Computed values

formula	system	functional	remark	change in work function on coating [eV]
Mo(110) (clean surface)	ordered monolayer of the amine C12H27N (R-NH2 → RNH2*, R = dodecyl), 1-molecule cell, 3.58 molecules/nm²	optB88-vdW on rev-vdW-DF2 geometries	this kind of calculation missed its lab check; such changes were mostly too negative; noisy by about 0.05 eV	-2.33